Calculated properties

| compound | space group | system | functional | result |
|---|---|---|---|---|
| Mg2O3Zn | P-3m1, no. 164 | uniaxial [0001] strain of +0.8% | rigid-ion Morse (force field) | volume per atom 9.4 Å³/atom |
| Ge2Ni5Ru3Si2 | P3m1, no. 156 | - | PET-OMat-S (machine-learned potential) | minimum optical phonon frequency ω_min at the Γ point (imaginary modes negative) 65.32 cm^-1 |
| Cd4Ca4As3PCl4 | P-6m2 | -0.5% biaxial strain in the (0001) plane | PET-OMAD-S (machine-learned potential) | E_strain 0.558 meV atom⁻¹; mean biaxial stress (tension positive) -0.659 GPa |
| FeRu | Pm-3m | - | GGA-PBEsol | theoretical density 10.45 g cm⁻³; average distance from each atom to its closest neighbor 2.530 angstrom; a-axis length 2.922 angstrom; ⟨d_NN⟩ (Fe site, 8-fold coordination) 2.530 angstrom |
| AlBaInO4 | R3m, no. 160 | - | GGA-PBEsol | volume per atom 14.1 Å³/atom |
| Cd4Se5Zn | I-4m2, no. 119 | uniaxial [001] strain of +1.6% | PET-OMat-S (machine-learned potential) | volume per atom 28.7 Å³/atom |
| AlBi2O6Ti | P4/mmm, no. 123 | - | SevenNet-l3i5 (machine-learned potential) | modulus of rigidity (Hill average) 61.50 GPa; E_Hill 165.8 GPa; elastic tensor component C11 278.2 GPa; elastic tensor component C12 134.3 GPa; elastic tensor component C13 135.2 GPa; elastic tensor component C33 272.2 GPa |
| GaN2Sc | P3m1, no. 156 | - | HSE06 hybrid DFT | calculated lowest direct bandgap 3.356 eV |